DFT results

SnTiMgO5 (Cmc21) was studied in DFT (LDA), where its average electron effective mass equals 1.32 mₑ. a (1 0 0)-oriented Ga2BAs3 surface (Imm2) (7.6 Å thick film) was studied in revPBE+D3(BJ), where its electron affinity (EA) equals 4.13 eV.